Computed values

| formula | space group | system | theory | mean transverse strain [%] |
|---|---|---|---|---|
| Co3CuTaTi | R3m | [0001] axis strained uniaxially by +0.8% | DFT (r2SCAN) | -0.217 |
| CoPt2Cu2 | P-3m1 | +1.2% uniaxial strain along [0001] | DFT (PBEsol) | -0.289 |
| Ta5Mn3 | P4/mmm | +0.75% uniaxial strain along [001] | DFT (r2SCAN) | -0.202 |
| AgAl3Mn2 | P4/mmm | [001] axis strained uniaxially by -4.5% | DFT (PBEsol) | 1.645 |
| AuBaMg | P-62m | [11-20] axis strained uniaxially by +3% | DFT (r2SCAN) | -1.349 |
| epsilon-indium sulphide | - | [11-20] axis strained uniaxially by +0.5% | hybrid DFT (HSE06) | -0.178 |
| Al2NiRu2 | I4mm | [001] axis strained uniaxially by +1.2% | DFT (r2SCAN) | -0.436 |
| Mg2S4Si | P-3m1 | [11-20] axis strained uniaxially by +1% | hybrid DFT (HSE06) | -0.272 |
| Cr3V5 | P4/mmm | [110] axis strained uniaxially by -1% | DFT (r2SCAN) | 0.541 |
| Al3Ni4W | I4/mmm | [001] axis strained uniaxially by -1% | DFT (r2SCAN) | 0.394 |
| PtS6Se2Zr3 | R-3m | [0001] axis strained uniaxially by -1.6% | hybrid DFT (HSE06) | 0.349 |
| Al3Cu2 | P-3m1 | [1-100] axis strained uniaxially by +1.6% | DFT (r2SCAN) | -0.445 |
| D022 Pt3V | - | [001] axis strained uniaxially by -3% | DFT (r2SCAN) | 1.099 |
| Al9NiRu2Ti4 | P4mm | [001] axis strained uniaxially by +3% | DFT (r2SCAN) | -0.980 |
| Cd2InO6Sb | R3 | [0001] axis strained uniaxially by +2.25% | hybrid DFT (HSE06) | -0.548 |
| CaNiSi2 | P63/mmc | -1% uniaxial strain along [0001] | DFT (r2SCAN) | 0.118 |
| AsBa2GaPd6 | R-3m | [0001] axis strained uniaxially by -1% | DFT (r2SCAN) | 0.344 |
| In4Ni3Sn | P4mm | [110] axis strained uniaxially by +0.75% | DFT (r2SCAN) | -0.304 |
| Ag4Ba2GaIn3 | P-4m2 | [110] axis strained uniaxially by -1% | DFT (r2SCAN) | 0.419 |
| HfSSe5Sn2 | P3m1 | [1-100] axis strained uniaxially by +1.5% | HSE06+D3 | -0.344 |
| O4Sn2Ti | P42/mbc | [110] axis strained uniaxially by +3% | DFT (r2SCAN) | -0.539 |
| alpha-elemental boron | R-3m | [11-20] axis strained uniaxially by -1.6% | hybrid DFT (HSE06) | 0.209 |
| AlAu10GaSr2 | P-4m2 | [001] axis strained uniaxially by -3% | DFT (r2SCAN) | 1.058 |
| H6RhY | R-3m | [0001] axis strained uniaxially by -2% | hybrid DFT (HSE06) | 0.418 |
| AlIn4P4Sb | R3m | [0001] axis strained uniaxially by +1% | DFT (r2SCAN) | -0.208 |
| AlMo4TiW2 | R3m | [0001] axis strained uniaxially by +2% | DFT (r2SCAN) | -0.613 |
| EuGe2-type barium silicide | - | [1-100] axis strained uniaxially by -1% | DFT (r2SCAN) | 0.287 |
| Pd4RhZn5 | P4/mmm | [001] axis strained uniaxially by +1% | DFT (r2SCAN) | -0.361 |
| Fe5NiPt4 | P4/mmm | [001] axis strained uniaxially by -0.75% | DFT (PBEsol) | 0.236 |
| germanium(IV) sulfide | I-42d | [001] axis strained uniaxially by -1.5% | hybrid DFT (HSE06) | 0.784 |
| CGaTi2 MAX phase | P63/mmc | [0001] axis strained uniaxially by -2.4% | DFT (r2SCAN) | 0.456 |
| CuGa2Hf2Ni3 | P3m1 | [0001] axis strained uniaxially by -1.5% | DFT (r2SCAN) | 0.367 |